cubic ordered Ta0.5Nb0.5Ru3 (Fm-3m, #225) by revTPSS -> magnetic moment 0.0 Bohr magnetons per atom
Li4Ir7As6 (Im-3m), (111) surface by r²SCAN -> surface energy per unit area 1.5 J/m^2
hexagonal Ni6BiSb5 (P-62m, #189) by r²SCAN -> G 57 GPa, Young's modulus (Y) 148 GPa
orthorhombic Ca2ZrO4 (Pbam, #55), (111) surface plane by r²SCAN -> valence band maximum below the vacuum level 5.0 eV
triclinic LaNiO2(O2) (P-1, #2) by r²SCAN+U -> largest local moment 0.92 Bohr magnetons, μ0M 0.00 T, energy of the lowest non-ferromagnetic order relative to the ferromagnetic state -5 meV per magnetic atom
tetragonal Ti2TcSi2 (P4/mbm, #127), (111) surface plane by r²SCAN -> surface energy per unit area 2.1 J/m^2
trigonal Nb9C3P5SBr (P3m1, #156) by r²SCAN+D4 -> atomic volume 15 A^3/atom
orthorhombic MgNi (Cmcm, #63) by r²SCAN -> formation energy from the elements 0.0 eV/atom